Computed values

formula & case & method & remark & result \\
\hline
F⁻-assisted H2O2 oxidation of the Si–H bond in Si(OH)3-H in water & 3 further explicit waters, etchant at 1 mol/L, its parts already together, multistep oxidation & ωB97M-V/SMD//B3LYP-D4 & this method missed its lab check; probably too high, as this functional overestimates saddles with a long O-O bond & electronic energy of transition state 2 with respect to the isolated reactants, H-O formation, Si-H cleavage, O-O cleavage and H transfer 53.1 kJ/mol \\
the aqueous oxidation of the Ge-Ge bond of Ge(OGeH3)3-GeH3 (a cluster model of germanium under its native oxide) by HO2⁻ & 3 further explicit waters, etchant at 1 mol/L, multistep oxidation & ωB97M-V/SMD//B3LYP-D4 & this method missed its lab check; probably too high, as this functional overestimates saddles with a long O-O bond & electronic energy of the second transition state relative to the separated reactants (Ge-O forms, Ge-Ge breaks and O-O breaks) 4.9 kJ/mol \\
aqueous cleavage of the Si-O bond of Si-OH at a corner of the cage Si4O6, whose other corners bear H (a cluster model of SiO2) by water (helped by H3PO4) & 3 further explicit waters, etchant at 1 mol/L, associative path & ωB97M-V/SMD//B3LYP-D4 & this method missed its lab check; a structure keeps a stray imaginary mode & ΔE_elec of transition state TS2 (2-fold H transfer) vs. separated reactants -1.5 kJ/mol; electronic energy change on forming the second intermediate (an adduct) from the isolated reactants -8.7 kJ/mol \\
Si-Si scission of SiH2(NH2)-SiH3 by HF, aqueous phase, Si-rich SiN_x cluster model & 3 further explicit waters, etchant at 1 mol/L, associative path & ωB97M-V/SMD//B3LYP-D4 & this method missed its lab check; a structure keeps a stray imaginary mode & TS2 electronic energy referenced to the free reactants (Si-O bond-forming step) -55.7 kJ/mol \\
the aqueous cleavage of the Ge-Ge bond of Ge(OGeH3)2(GeH3)-GeH3 (a cluster model of germanium under its native oxide) by HF & 3 further explicit waters, etchant at 1 mol/L, associative path & ωB97M-V/SMD//B3LYP-D4 & this method missed its lab check; no saddle was found, so a constrained structure stands in for it & TS2 electronic energy referenced to the free reactants (Ge-Ge bond-breaking step) 64.3 kJ/mol \\